First-principles data

| Formula | Symmetry | Method | Largest persistent d-electron local moment in the paramagnet [μB] | Maximum instantaneous local moment of a d shell [μB] | Effective mass enhancement |
|---|---|---|---|---|---|
| GaCo$_{2}$Ge | #225 | PBEsol+DMFT | 0.341 | 1.371 | 1.646 |
| Ni$_{2}$Co$_{3}$Y | #191 | PBEsol+DMFT | 0.710 | 1.573 | 2.100 |
| InPdAu$_{3}$ | #156 | PBEsol+DMFT | 0.011 | 0.646 | 1.009 |
| AgRhW$_{2}$ | #123 | PBEsol+DMFT | 0.122 | 1.256 | 1.063 |